{"compound": "chromium titanium oxide CrTi2O5", "space_group": "P-1", "system": "(010) surface, terminated by O over O and 2 Ti, from the bulk band edges", "method": "r²SCAN+U", "ionization potential [eV]": 4.74}